Simulation summary

| formula | space group | method | remark | energy of mixing from Na3CaYS4 and Cu3CaYS4 in the P-43m structure [meV/atom] |
|---|---|---|---|---|
| tetragonal Na₂CuCaYS₄ | #111 | PBEsol | doubtful: the cell and its end members may not have kept one structure | -29.84 |